DFT results

Ti₄Co₇Ge₆ (No. 229), aluminum-on-cobalt substitution (6-fold site), substituted fraction x = 1/14
functional: PET-OMat-S (machine-learned potential)
ΔE_sub: 1.9 eV

HfZr₇N₈ (No. 12), carbon-on-nitrogen substitution (site 4 of 4), substituted fraction x = 1/24
functional: DFT-HSE06
ΔE_sub: 1.1 eV

2H-ZnS, carbon-on-zinc substitution, substituted fraction x = 1/24
functional: DFT-r2SCAN
ΔE_sub: 6.8 eV

C40 CrSi₂, niobium-on-silicon substitution, substituted fraction x = 1/18
functional: DFT-HSE06
ΔE_sub: 2.6 eV

beta-CoAl, silicon-on-aluminum substitution, substituted fraction x = 1/16
functional: PET-MAD-S 1.6 (machine-learned potential)
ΔE_sub: 0.0 eV

NbMo₂Se₄Te₂, bismuth-on-molybdenum substitution (next to 6 Se) in a sheet, substituted fraction x = 1/6
functional: DFT (LDA)
remark: doubtful: it includes the strain energy of another functional's geometry
ΔE_sub: 3.6 eV

CaYS₂ (No. 194), strontium-on-calcium substitution, substituted fraction x = 1/8
functional: mBEEF
remark: doubtful: it includes the strain energy of another functional's geometry
ΔE_sub: 0.0 eV

CuBC₄N₄ (No. 215), bromine-on-copper substitution, substituted fraction x = 1/4
functional: DFT-PBEsol
ΔE_sub: 2.8 eV